DFT-r2SCAN run on Mg5FeGe3 (C2/m, no. 12) finished: net moment = 0.00 μB per atom
DFT-r2SCAN run on cobalt monotelluride (CoTe) (P63/mmc, no. 194) finished: net moment = 0.00 μB per atom
r²SCAN+rVV10 run on orthorhombic zinc tin nitride (Pna21, no. 33) finished: net moment = 0.00 μB per atom
DFT-PBE run on CeYAl2O6 (Pmc21, no. 26) finished: net moment = 0.10 μB per atom
DFT-r2SCAN run on BaMn3NiP3 (P4/nmm, no. 129) finished: net moment = 0.00 μB per atom
DFT-r2SCAN run on SrGaSn (P63/mmc, no. 194) finished: net moment = 0.00 μB per atom
DFT-r2SCAN run on SrLaZn2Sn2 (P-3m1) finished: net moment = 0.00 μB per atom
DFT-HSE06 run on Y2Se2S (P21/m, no. 11) finished: net moment = 0.00 μB per atom
r²SCAN+rVV10 run on LaBi2O4I (P4/mmm, no. 123) finished: net moment = 0.00 μB per atom
r²SCAN+rVV10 run on marcasite sodium hyperoxide finished: net moment = 0.00 μB per atom
DFT-r2SCAN run on Sm2Mg3Os (P4/mmm, no. 123) (remark: 4f moments left out) finished: net moment = 0.00 μB per atom
DFT-r2SCAN run on VFe4Al8 (I4/mmm, no. 139) finished: net moment = 0.36 μB per atom
DFT-r2SCAN run on Cs2K2Ni3In5 (P-3m1, no. 164) finished: net moment = 0.00 μB per atom
HSE06+D3 run on Au3SBr (R3m, no. 160) finished: net moment = 0.00 μB per atom
DFT-r2SCAN run on LaRe2Si2 (Imma, no. 74) finished: net moment = 0.00 μB per atom
r²SCAN+U run on TlMn2OF5 (I222, no. 23) finished: net moment = 0.00 μB per atom
DFT-PBE run on Ta2Re3O15 (R-3m, no. 166) finished: net moment = 0.00 μB per atom
r²SCAN+D4 run on ZnGe2I6 (Pm, no. 6) finished: net moment = 0.00 μB per atom
DFT-r2SCAN run on BaRh2AsP (I4mm, no. 107) finished: net moment = 0.00 μB per atom
HSE06+D3 run on CsBi (P212121) finished: net moment = 0.00 μB per atom
DFT-r2SCAN run on Tl2ReI6 (Fm-3m, no. 225) finished: net moment = 0.00 μB per atom
r²SCAN+U run on MgNiF4 (Cmmm, no. 65) finished: net moment = 0.33 μB per atom
DFT-r2SCAN run on double perovskite strontium yttrium niobate finished: net moment = 0.00 μB per atom
DFT-r2SCAN run on Nb3Bi2 (R-3m, no. 166) finished: net moment = 0.00 μB per atom
r²SCAN+D4 run on (P4N4Br8)(Br2)2 (P-1, no. 2) finished: net moment = 0.00 μB per atom
DFT-PBE run on Sm2SF4 (R-3m, no. 166) (remark: 4f moments left out) finished: net moment = 0.00 μB per atom
DFT-r2SCAN run on CeThN3 (R-3m, no. 166) finished: net moment = 0.00 μB per atom
DFT-PBE run on tantalum oxide phosphate (TaO(PO4)) (P4/nmm, no. 129) finished: net moment = 0.00 μB per atom
HSEsol run on 4H-CdI2 (P63mc) finished: net moment = 0.00 μB per atom
rev-vdW-DF2 run on RbI (I4/m) finished: net moment = 0.00 μB per atom
DFT-PBE run on Zr2Re3Os (P63/mmc) finished: net moment = 0.00 μB per atom
DFT-r2SCAN run on LaAgSn (P63mc, no. 186) finished: net moment = 0.00 μB per atom